DFT results

RePd2Co [I4/mmm] / HSE12 / theoretical E_g 0.0 eV
PdAuIn [I4mm], uniaxial strain ∥ [001]: -2.25% / r²SCAN / electronic DOS in a window of about ±0.2 eV centered on the Fermi energy 0.342 states/eV per atom / mean Fermi speed 10.95 10⁵ m/s / strain energy E_s 1.960 meV per atom / uniaxial stress (tension positive) -1.426 GPa
ordered TiGa0.5Al1.5 [R-3m], constrained to the Hf2GaAl3 lattice / HSE06 / C44 77.11 GPa / isotropic Poisson ratio (VRH) 0.147 / polycrystalline longitudinal elastic wave velocity v_l 6.804 km s⁻¹ / transverse acoustic velocity v_T in polycrystalline form 4.378 km s⁻¹ / θ_D from elastic constants 556.3 K
Mn2Co3In [P-3m1] / PBEsol+DMFT / largest long-lived d-shell local moment in the paramagnetic state 3.419 Bohr magnetons / max. d-shell μ_inst 3.598 Bohr magnetons
K2CaH4 [I4/mmm] / PBEsol / ΔH_f -0.3 eV atom⁻¹
SrPdF6 [R-3] / SevenNet-l3i5 (machine-learned potential) / ΔH_f -2.3 eV atom⁻¹
Hf6NO [R-3] / PBEsol (remark: without LO-TO splitting) / maximum zone-center phonon frequency (no LO-TO splitting) 542 cm^-1
Cd3SnS3Se [P4/mmm] / HSE06 / electronic DOS in a window of about ±0.2 eV centered on the Fermi energy 0.101 states/eV per atom
Al6Si5 [R-3c] / MACE-MPA-0 (machine-learned potential) / bulk modulus B_0 74 GPa
ordered BaS0.25Se0.75 [R-3m] / PBEsol / volume per atom 34 Å3/atom
Ir3AgCu4 [Cm] / r²SCAN / minimum first-shell distance around Cu 2.596 Å / maximum first-shell bond length around copper 2.786 Å
La4SnPTe2 [P2/m] / MACE-MPA-0 (machine-learned potential) / volume per atom 33 Å3/atom
kotulskite (PdTe) [P63/mmc], +1.12% shear strain between [1-100] and [0001] / SevenNet-l3i5 (machine-learned potential) / strain energy E_s 0.134 meV per atom / τ 0.173 GPa
Rb2ZrClBr5 [I4mm] / r²SCAN / median energy of optical transitions 8.180 eV
LiNdSe2 [R-3m] / SevenNet-0 (machine-learned potential) / ΔH_f -1.7 eV atom⁻¹
Pd2Ge3 [P63/mmc] / PBEsol / bulk modulus B_0 121 GPa
Ba5ZnCd5 [Amm2], +2% (001) biaxial strain / MS-B86bl / electronic DOS in a window of about ±0.4 eV centered on the Fermi energy 0.880 states/eV per atom
MoRuCo [P6_3/mmc] / PBEsol (remark: doubtful: the average over energy may be far from the value at the Fermi level itself, and can even change the other way) / electronic DOS in a window of about ±0.2 eV centered on the Fermi energy 0.678 states/eV per atom
I2Br [C2] / HSE06+D3 (remark: doubtful: it relaxed to a cell whose proportions differ from the given one's by over 8%) / CBM effective mass 0.94 m₀
2H-SnS2 [P-3m1] / PBEsol+D3(BJ) (remark: doubtful: it includes the strain energy of another functional's geometry) / ΔH_f -0.6 eV atom⁻¹ [experiment: formation enthalpy -167 kJ/mol (298 K)]
Ba2LaAcO4Cl2 [Amm2] / MACE-MPA-0 (machine-learned potential) (remark: without LO-TO splitting) / maximum zone-center phonon frequency (no LO-TO splitting) 536 cm^-1
Bi2Ge2O7 [Fd-3m] / HSE06 / theoretical minimum vertical band gap 4.499 eV / directionally averaged hole effective mass (harmonic mean) 2.574 m₀
Ag4In3Sn3 [P2/c], constrained to the Ni4In3Sn3 lattice / HISS / theoretical E_g 0.0 eV
Nb2TiSe6 [C2/m] / rVV10 / electronic DOS in a window of about ±0.2 eV centered on the Fermi energy 0.615 states/eV per atom
NbMn8Ru3 [P3m1] / SevenNet-0 (machine-learned potential) / modulus of rigidity (Hill average) 48.59 GPa / Young's modulus E in the Hill approximation 136.1 GPa / C11 296.9 GPa / C12 177.3 GPa / C13 191.8 GPa / C33 357.0 GPa
Ti5Co4Al [P4/mmm] / EAM (force field) (remark: doubtful: it relaxed to a cell whose proportions differ from the given one's by over 8%) / lowest Γ-point phonon frequency excluding acoustic modes (imaginary reported as negative) 59.70 cm^-1
KHCl2 [I4/mcm] / r2SCAN+rVV10 / CBM effective mass 0.42 m₀
ordered Cr4In0.5Ga0.5 [P4/m], [110], [001] shear strain component = +3% / r²SCAN / electronic DOS in a window of about ±0.2 eV centered on the Fermi energy 0.102 states/eV per atom / largest single-site spin moment (m_max) 2.351 Bohr magnetons
Ti6MoCu [Pmmm] / r²SCAN / theoretical E_g 0.0 eV
ordered Nb2Al0.5Ga0.5 [Cmmm] / PET-OMat-S (machine-learned potential) / volume per atom 18 Å3/atom
InGaAl5P7 [R3m], +2% (0001) biaxial strain / PET-OMat-S (machine-learned potential) / volume per atom 22 Å3/atom
Cu2ZnGa2S5 [Cm], +2.4% biaxial strain in the (010) plane, other dimensions held / PBEsol / theoretical E_g 0.3 eV